Simulation summary

crystal & space group & case & functional & remark & DOS within ~0.2 eV of E_F [states/eV per atom] \\
\hline
Ru-Cu-Al compound Ru4CuAl5 & #83 & (110)-oriented surface, 9.3 Å slab & DFT (r2SCAN) & - & 0.581 \\
La-Ir-Zn compound LaIrZn & - & (11-20)-oriented film, thickness ≈ 11 Å, Co substituted for the outermost Ir & DFT (r2SCAN) & - & 0.668 \\
In3Se2S2 & #12 & (110)-oriented surface, 3.7 Å slab & DFT (LDA) & - & 0.704 \\
Yb3AuIn3Ge2 (ytterbium gold indium germanide) & #189 & (10-10)-oriented surface, 6.3 Å slab & DFT (r2SCAN) & doubtful & 2.981 \\